Simulation summary

Calculations on MnIrCoSn [F-43m] with optB88-vdW yield a cell volume per atom of 14.8 Å³ per atom.
Calculations on CdGa2AsPO7 [R3] with HSE06 yield a cell volume per atom of 14.7 Å³ per atom.
Calculations on Ag3Cu2NiIn2 [R3m] (at 5 GPa) with PET-OMAD-S (machine-learned potential) yield a cell volume per atom of 14.9 Å³ per atom.
With r2SCAN-L, we obtain for Ba2TiTaO6 [Fm-3m] (P = 4.5 GPa) a cell volume per atom of 13.0 Å³ per atom.